* CuCoO<sub>2</sub> delafossite, temperature: 300: r²SCAN 4-phonon to total scattering rate ratio for heat-carrying modes (phonon BTE, r2SCAN, 300 K) 12 %, cutoff MFP giving half of the total lattice thermal conductivity at 300 K by the BTE with the r2SCAN meta-GGA 126.4 nm
* Ba4HgZnAs4 (space group I222), temperature: 300: r2SCAN+rVV10 4-phonon to total scattering rate ratio for heat-carrying modes (phonon BTE, r2SCAN, 300 K) 6 %, cutoff MFP giving half of the total lattice thermal conductivity at 300 K by the BTE with the r2SCAN meta-GGA 21.4 nm